Within r2SCAN, a Ge substitutional on Zn in sphalerite zinc(II) selenide (net magnetization 0 μB (q = +2), 1 μB (q = +1)) (remark: from an extrapolated curve; such barriers missed their lab check, and real ones can be far lower) is found to have a classical capture barrier from the configuration-coordinate curves (electron capture at charge +2) of 0.23 eV.